Compound, Space group, System, Theory, Remark, γ_surf [J m⁻²]
Co4InS8, F-43m, "(001) surface, 9.6 Å film", DFT-HSE06, doubtful: it includes the strain energy of another functional's geometry, 0.3
hexagonal CaAu₂In(101̄0) surface, #194, 8.1 Å slab, DFT-HSE06, doubtful: it includes the strain energy of another functional's geometry, 1.0
AlBiS2, P2/c, "(010) surface, 10.5 Å film", r2SCAN+SOC, doubtful: it includes the strain energy of another functional's geometry, 0.5
rhombohedral CdIn₄As₄Se(112̄0) surface, #160, 6.5 Å slab, DFT (LDA), doubtful: it includes the strain energy of another functional's geometry, 0.6
cubic NiAl₁₂(001) surface, #204, 3.7 Å slab, EAM (force field), -, 1.3
tetragonal V₅Cr₄Zn(110) surface, #123, 8.2 Å slab, DFT-PBEsol, -, 2.9
β-SrCN₂(101̄0) surface, -, 3.4 Å slab, r2SCAN+SOC, doubtful: it includes the strain energy of another functional's geometry, 0.8
cubic PdNiZnIn(110) surface, #216, 4.3 Å slab, DFT-r2SCAN, -, 1.1